{"compound": "α-cristobalite SiO₂(101) surface with 4.9 single silanol groups per nm²", "system": "band of the O-H stretch of hydrogen-bonded OH bonded to Al and Si (one mode per cell) at the reacting site after the step O-SiMe3* + AlMe3 → O-AlMe2* + SiMe4 (earlier: SiMe3(NMe2) binds at O-H and loses NMe2 as HNMe2), 1.6 nm² surface cell", "method": "r2SCAN+rVV10", "remark": "such values missed their lab check in r2SCAN+rVV10; the product may have lower forms; rough for a hydrogen-bonded group", "anharmonic wavenumber (Morse estimate) [cm-1]": 3322}